DFT results

We ran r²SCAN+rVV10 on La2Ba9S12 in #12 and found that its electric field gradient Vzz at La is 2.36 ×10²¹ V/m², its La quadrupolar asymmetry parameter ηQ is 0.01, its magnitude of the La quadrupole coupling constant is 11.7 MHz and its frequency of the uppermost La NQR line is 2.52 MHz.
When Au2RbF7 in #15 is calculated with r2SCAN, the hole effective mass at 10° from the c axis is 3.5 m_e, the hole mass along the b-axis is 4.0 m_e and the mh* (10° from a*) is 13 m_e.
We ran r²SCAN+rVV10 on Na6Ge2Se7 in C2/c and found that its enthalpy of formation is -0.99 eV atom⁻¹.
When GaCo2 in #139 is calculated with r2SCAN, the DOS(EF) is 0.69 per eV per atom.
We ran r2SCAN on V2TaB in #63 and found that its closest V–B contact distance is 2.24 Å and its closest Ta–B contact distance is 2.47 Å.
When Pt2MgSi2 in #12 is calculated with r2SCAN, the mean imaginary part of the interband dielectric function from 800 to 2500 nm is 17.
We ran r²SCAN+U on K2CuPu3O12 in P-1 and found that its hull distance is 108 meV atom⁻¹ and its theoretical density is 6.48 g/cm3.
When C13H17NO2S in #2 is calculated with r²SCAN+rVV10, the per-atom electron population of the occupied C(2p) states is 2.8, the centre of gravity of the occupied C 2p states with respect to the top of the valence band is -4.46 eV, the per-atom electron population of the occupied H(1s) states is 0.7, the centre of gravity of the occupied H 1s states with respect to the top of the valence band is -4.89 eV, the per-atom electron population of the occupied O(2p) states is 4.5 and the centre of gravity of the occupied O 2p states with respect to the top of the valence band is -3.63 eV.
When Sn2IrCa in #63 is calculated with r2SCAN (remark: metallic, and in good metals electrons carry most of the heat), the electronic part of the thermal conductivity at 300 K derived from the electrical resistivity via the W–F law is 34 W m-1 K-1, the bulk/shear modulus ratio is 1.95, the speed of sound (longitudinal) is 4.04 km s⁻¹, the shear-wave speed cs is 2.23 km s⁻¹, the Debye velocity is 2.48 km s⁻¹, the Debye temperature (ΘD) is 263 K and the minimum lattice thermal conductivity is 0.60 W m-1 K-1.
We ran r2SCAN on AlIn8Mg2 in #123 and found that its optical dielectric constant (real part, 633 nm) is -39 and its optical dielectric constant (imaginary part, 633 nm) is 20.
We ran r²SCAN+rVV10 on Cs2CrPu2Se6 in C2/m and found that its on-site magnetic moment m_Cr is 3.00 μ_B and its on-site magnetic moment m_Pu is 4.53 μ_B.
We ran r²SCAN+U on MnSc2CrO6 in P21/c and found that its magnetization M is 0.00 μB per atom.
We ran r2SCAN on CuPtRuNb in #47 and found that its optical dielectric constant (real part, 633 nm) is 7.3 and its optical dielectric constant (imaginary part, 633 nm) is 47.
When Sn4Cu4Ce3 in #71 is calculated with r2SCAN, the magnetization M is 0.00 μB per atom.
We ran r2SCAN on SrNi2Ti2O7 in Fmm2 and found that its ΘCW is -300 K.
We ran r²SCAN+U on NiMn2O6 in P-31m and found that its solar absorptance at zero transmittance is 71 %, its VLT (10 nm film) is 73 %, its width of the photon-energy range with hyperbolic dispersion is 0.00 eV and its mean imaginary part of the interband dielectric function from 800 to 2500 nm is 10.
When Ag4Mg3Y2 in #164 is calculated with r2SCAN, the shear modulus G is 14.8 GPa, the modulus of elasticity is 41.3 GPa, the Poisson's ratio ν is 0.39, the theoretical density is 5.89 g/cm3, the inverse volume compressibility is 64.0 GPa and the Ranganathan–Ostoja-Starzewski anisotropy index is 5.1.
When AgPd5Y3 in #193 is calculated with r2SCAN, the DOS(EF) is 0.43 per eV per atom.
We ran r2SCAN on CuRh2Mo in #139 and found that its maximum ρλ over the transport axes is 11.3 ×10⁻¹⁶ Ω m².
When AgHoSe2 in #19 is calculated with r2SCAN, the enthalpy of formation is -1.42 eV atom⁻¹.
When FeAcPoO6 in #163 is calculated with r²SCAN+U, the me* is 0.84 m_e.
We ran r2SCAN on InCuSc in #51 and found that its PDOS(EF) of scandium 3d orbitals per eV per atom of Sc is 0.60, its PDOS(EF) of copper 3d orbitals per eV per atom of Cu is 0.062, its PDOS(EF) of indium 5s orbitals per eV per atom of In is 0.029 and its PDOS(EF) of indium 5p orbitals per eV per atom of In is 0.18.
We ran r²SCAN+rVV10 on PtTl2As2S6 in #147 and found that its calculated minimum direct band gap is 1.27 eV and its calculated band gap including spin-orbit coupling is 0.93 eV.
We ran r2SCAN on MgAgGa2 in C2/c and found that its NN Ga–Ga separation is 2.56 Å, its closest Ag–Ga contact distance is 2.68 Å and its closest Mg–Ag contact distance is 2.86 Å.
When NiPSe in #31 is calculated with r2SCAN, the optical dielectric constant (real part, 633 nm) is 8.9 and the optical dielectric constant (imaginary part, 633 nm) is 15.
We ran r2SCAN on Cr3N in C2221 and found that its mean atomic volume is 11.5 Å3/atom.
When Sn4Au3Ba in #123 is calculated with r2SCAN, the per-atom electron population of the occupied Sn(5p) states is 2.7 and the occupied Sn 5p band center relative to the Fermi level is -3.40 eV.
We ran r2SCAN on Pd2TmSi2 in #139 and found that its bulk modulus B is 146 GPa.
We ran r2SCAN on Pt5RhFe6 in #71 and found that its per-atom electron population of the occupied Fe(3d) states is 6.5, its occupied Fe 3d band center relative to the Fermi level is -3.35 eV, its per-atom electron population of the occupied Rh(4d) states is 8.4, its occupied Rh 4d band center relative to the Fermi level is -2.63 eV, its per-atom electron population of the occupied Pt(5d) states is 9.0 and its occupied Pt 5d band center relative to the Fermi level is -3.79 eV.
We ran r2SCAN on Zn3Ag in #63 and found that its lightness (L*) is 86, its CIELAB a* (+ red, − green) is -2, its b* (CIELAB color) is -6 and its C*ab is 6.
When CuAgSbO4 in #74 is calculated with r²SCAN shifted to the HSE06 gap, the calculated absorption threshold measured from the band-gap energy is 0.23 eV, the E_onset (direct absorption, α = 10/μm) is 2.39 eV, the α_direct at λ = 589 nm is 1.6 per μm and the ideal solar cell efficiency η (thickness L = 0.5 μm, direct absorption) is 19.2 %.
We ran r²SCAN+U+rVV10 on Na2Mn2(C2O4)(SO3)2·2H2O in C2/c and found that its per-atom electron population of the occupied Mn(3d) states is 5.2, its centre of gravity of the occupied Mn 3d states with respect to the top of the valence band is -2.24 eV, its per-atom electron population of the occupied H(1s) states is 0.4, its centre of gravity of the occupied H 1s states with respect to the top of the valence band is -7.83 eV, its per-atom electron population of the occupied C(2p) states is 1.8 and its centre of gravity of the occupied C 2p states with respect to the top of the valence band is -7.60 eV.